First-principles data

Within r²SCAN ΔSCF, an O atom (neighbours Ga at 1.79 Å (which has 4 O), Zn at 1.93 Å (4 O), Zn at 1.99 Å (4 O); 2.6 Å from the defect) at interstitial H (charge -1; as H on metal; nearest metals Ga at 1.6 Å, Ga at 2.0 Å, In at 2.6 Å, Zn at 3.5 Å and Zn at 3.5 Å) in a-InGaZnO4 obtained at a quenching rate of 270 K ps⁻¹ (remark: not checked against measurements; a learned potential made the glass; usually not the lowest form at this charge; without the cell's charged background, about 0.2 eV higher per unit of positive charge) is found to have a core-level O 1s binding-energy shift (relative to its element's mean in the defect-free film) of -0.60 eV.